Simulation summary

Nb₅Ni (Cmmm, no. 65) / r2SCAN / C11: 252 GPa / C12: 147 GPa / C13: 135 GPa / C22: 265 GPa / C23: 142 GPa / C33: 271 GPa
Mg₅Ag₆Ge (Immm, no. 71) / r2SCAN / C44: 51.0 GPa / C55: 10.8 GPa / C66: 53.9 GPa
CaNi₂O₃(O₂) (Pmmn, no. 59) / r2SCAN+U / C11: 259 GPa / C12: 62.5 GPa / C13: 80.8 GPa / C22: 178 GPa / C23: 42.5 GPa / C33: 133 GPa
KCaAsO4 (Cmcm) / r2SCAN / C44: 39.6 GPa / C55: 26.5 GPa / C66: 36.0 GPa
Ca₂CuNiN₂ (Pmmm, no. 47) / r2SCAN / C44: 48.3 GPa / C55: 39.2 GPa / C66: 33.9 GPa
FrVOCl₄ (C2, no. 5) / r2SCAN+U+rVV10 / C11: 23.9 GPa / C12: 8.0 GPa / C13: 6.7 GPa / C22: 15.3 GPa / C23: 15.0 GPa / C33: 23.8 GPa
FePd₄ (I4/m, no. 87) / r2SCAN / C16: -25.6 GPa
C₂H₆N₄NaO₄P (C2/c, no. 15) / r2SCAN+rVV10 / C46: -5.6 GPa